Computed values

Task: estimate the r2SCAN meta-GGA result for Hf2ZrO6 (Imma, No. 74) (temperature: 300).
Answer: κ_L along c at room temperature (r2SCAN-BTE) 5.58 W/m-K

Q: What does r2SCAN meta-GGA give for KNaGdScS4 (P2_1/m, No. 11)?
A: The V/N is 23.1 Å³ per atom.